Calculated properties

Crystal & Method & Remark & Segregation energy from its most stable site in bulk Cu (negative if bound) [eV] \\
\hline
Zn diffusing along the Σ11 (113)[11̄0] STGB of fcc Cu & r²SCAN & this method missed its lab check & -0.08 \\